With r2SCAN meta-GGA, we obtain for tetragonal ZnLi2SiSe4 [I-4] a V_zz at the Zn nucleus of 0.00 ×10²¹ V/m², a V_zz at the Si nucleus of 0.22 ×10²¹ V/m², a silicon electric field gradient (EFG) asymmetry parameter of 0.00, a V_zz at the Se nucleus of 27.4 ×10²¹ V/m² and a selenium electric field gradient (EFG) asymmetry parameter of 0.60.